DFT results

## Mg on Ga's site near the interface of amorphous SiO₂ on amorphous InGaZnO₄ (model 2), in the amorphous InGaZnO₄, 3.9 Å away from interface 1
TASK results
remark: one site in one model; a metastable level in HSE06; the same calculation in HSE06 missed its lab check
thermodynamic charge-state transition energy (+1/0) measured from the valence band top of amorphous InGaZnO₄: 0.44 eV
thermodynamic charge-state transition energy (0/-1) measured from the valence band top of amorphous InGaZnO₄: 0.27 eV

## N_O-F complex near the a-Al₂O₃/a-InGaZnO₄ interface, in the amorphous InGaZnO₄, 6.5 Å away from interface 1
hybrid DFT (HSE06) results
remark: one site in one model; one charge is only metastable; the glass itself may hold the carrier; includes a wider rearrangement of the stack; its depth differs with its charge; this method missed its lab check
thermodynamic charge-state transition energy (+3/+2) measured from the valence band top of amorphous InGaZnO₄: 2.91 eV